compound  space group  case  theory  remark  result
La3YPtCu3  Pmm2  -  r2SCAN+rVV10  -  V/N 23.9 Å³/atom
Ag2InBS4  I-4  (100) surface plane, d_slab = 11.1 Å  r2SCAN meta-GGA  -  surface energy γ 0.69 J/m2
Cs2CaClI3  Immm  (010) surface, 6.0 Å film  HSE06 hybrid DFT  -  calculated Eg^dir 5.013 eV
TiNb2Zn6  P6/mmm  neutral Ti-on-Nb antisite, 27-atom cell, μi = μi(pure element)  GGA-PBEsol  -  formation energy -0.48 eV
SrLa4Se5  I4/mmm  (100) surface, 8.5 Å film  PET-OMAD-S (machine-learned potential)  -  surface energy γ 0.71 J/m2
β-Al2TiO5  -  Se replacing O (next to 2 Al and 1 Ti), 1 of 30 replaced  GW (G₀W₀@r2SCAN)  -  calculated widest gap in the density of states around EF 4.660 eV; calculated E_gap (HOMO-LUMO) 4.660 eV
MnCu3Al4  P4/mmm  (110) surface plane, d_slab = 8.2 Å  r2SCAN meta-GGA  -  average DOS within approximately ±0.2 eV of the Fermi level 0.269 states/eV per atom; near-EF spin polarization -28.72 %; maximum atom-resolved spin moment 3.870 Bohr magnetons
BaCoGa6  P4/mmm  Ni substituting for Co, 1 in 4  GGA-PBEsol  -  average DOS within approximately ±0.4 eV of the Fermi level 0.451 states/eV per atom
Ba2ZrTiO6  Fm-3m  Nb replacing Zr, 1 of 4 replaced  N12  doubtful  net spin magnetic moment per cell 0.331 Bohr magnetons; maximum atom-resolved spin moment 0.112 Bohr magnetons
Au3Ag2Sn2  C2/m  (001) surface plane, d_slab = 12.7 Å  HSE06 hybrid DFT  -  average DOS within approximately ±0.2 eV of the Fermi level 0.235 states/eV per atom
InPd2SbBi  C2/m  -  r2SCAN meta-GGA  -  incompressibility 90 GPa
Mg2LaAs2  P-3m1  -  r2SCAN meta-GGA  -  formation energy per atom -1.13 eV/atom